ScTi4N5 [Immm]
functional: DFT-r2SCAN
elastic constant (C44): 175 GPa
elastic constant (C55): 219 GPa
elastic constant (C66): 179 GPa

Co1 Fe1 Pd6 [P4/mmm, No. 123]
functional: DFT-r2SCAN
elastic constant (C11): 230 GPa
elastic constant (C12): 164 GPa
elastic constant (C13): 152 GPa
elastic constant (C33): 238 GPa
elastic constant (C44): 85.7 GPa
elastic constant (C66): 97.4 GPa

InVO₄-III
functional: DFT-r2SCAN
elastic constant (C11): 216 GPa
elastic constant (C12): 69.0 GPa
elastic constant (C13): 77.4 GPa
elastic constant (C22): 104 GPa
elastic constant (C23): 41.8 GPa
elastic constant (C33): 151 GPa

Y6Rh2C [P21/c]
functional: DFT-r2SCAN
elastic constant (C11): 112 GPa
elastic constant (C12): 50.9 GPa
elastic constant (C13): 44.5 GPa
elastic constant (C22): 101 GPa
elastic constant (C23): 50.9 GPa
elastic constant (C33): 83.4 GPa

Hf1 Pd5 Pt6 [P2/m, No. 10]
functional: DFT-r2SCAN
elastic constant (C11): 327 GPa
elastic constant (C12): 171 GPa
elastic constant (C13): 177 GPa
elastic constant (C22): 349 GPa
elastic constant (C23): 150 GPa
elastic constant (C33): 356 GPa

Fe2 O6 Sc1 Sn1 [P1, No. 1]
functional: r2SCAN+U
elastic constant (C45): -5.6 GPa
elastic constant (C46): -8.4 GPa
elastic constant (C56): 3.6 GPa

Ba1 Bi2 In1 Zn1 [C2/m, No. 12]
functional: r2SCAN+rVV10
remark: elastically unstable
elastic constant (C44): -1.1 GPa
elastic constant (C55): 9.4 GPa
elastic constant (C66): 13.5 GPa
elastic constant (C15): -0.4 GPa
elastic constant (C25): 0.6 GPa
elastic constant (C35): -8.0 GPa

CoRhAs [Pnma]
functional: DFT-r2SCAN
elastic constant (C11): 237 GPa
elastic constant (C12): 171 GPa
elastic constant (C13): 160 GPa
elastic constant (C22): 291 GPa
elastic constant (C23): 160 GPa
elastic constant (C33): 339 GPa

Cl2 Mg3 O6 Te2 [C2/m, No. 12]
functional: r2SCAN+rVV10
remark: elastically unstable
elastic constant (C44): -3.4 GPa
elastic constant (C55): 26.0 GPa
elastic constant (C66): 25.9 GPa
elastic constant (C15): -3.7 GPa
elastic constant (C25): -6.8 GPa
elastic constant (C35): -5.4 GPa

Fe1 La1 O4 [P1̄, No. 2]
functional: r2SCAN+U
elastic constant (C11): 162 GPa
elastic constant (C12): 85.5 GPa
elastic constant (C13): 86.8 GPa
elastic constant (C22): 183 GPa
elastic constant (C23): 76.4 GPa
elastic constant (C33): 205 GPa

C₁₆H₁₈N₂O [P1̄, No. 2]
functional: r2SCAN+rVV10
elastic constant (C24): -0.2 GPa
elastic constant (C25): 1.0 GPa
elastic constant (C26): -0.6 GPa
elastic constant (C34): 0.8 GPa
elastic constant (C35): 1.5 GPa
elastic constant (C36): -0.6 GPa

Br7 S1 Ta3 [Cm, No. 8]
functional: r2SCAN+rVV10
elastic constant (C11): 117 GPa
elastic constant (C12): 32.0 GPa
elastic constant (C13): 10.7 GPa
elastic constant (C22): 116 GPa
elastic constant (C23): 10.6 GPa
elastic constant (C33): 36.0 GPa

Co1 La4 Ni1 [P2₁/m, No. 11]
functional: DFT-r2SCAN
elastic constant (C44): 3.7 GPa
elastic constant (C55): 16.8 GPa
elastic constant (C66): 16.6 GPa
elastic constant (C15): -2.4 GPa
elastic constant (C25): 1.9 GPa
elastic constant (C35): -3.5 GPa

Ba3 In4 Pd2 [C2/m, No. 12]
functional: DFT-r2SCAN
elastic constant (C44): 20.4 GPa
elastic constant (C55): 2.6 GPa
elastic constant (C66): 15.0 GPa
elastic constant (C15): -5.3 GPa
elastic constant (C25): 8.2 GPa
elastic constant (C35): -2.1 GPa

α-ThSi2-type LaSi₂ [I4₁/amd, No. 141]
functional: DFT-r2SCAN
elastic constant (C11): 122 GPa
elastic constant (C12): 43.4 GPa
elastic constant (C13): 64.7 GPa
elastic constant (C33): 162 GPa
elastic constant (C44): 45.0 GPa
elastic constant (C66): 44.1 GPa

Nd1 Se2 [P4/nmm, No. 129]
functional: DFT-r2SCAN
elastic constant (C11): 131 GPa
elastic constant (C12): 62.2 GPa
elastic constant (C13): 43.4 GPa
elastic constant (C33): 139 GPa
elastic constant (C44): 37.0 GPa
elastic constant (C66): 30.2 GPa